Simulation summary

We ran hybrid DFT (HSE06) on a substitutional Ga impurity at the Au site in Au12Ge (Im-3, cubic) (1/24 substitution) (remark: doubtful) and found that its ΔE_sub is -0.75 eV.
When a substitutional Hf impurity at the Sb site in SnSb2Te4 (R-3m, rhombohedral) (1/8 substitution) is calculated with rMS-RPBEl (remark: doubtful: it includes the strain energy of another functional's geometry), the ΔE_sub is -1.24 eV.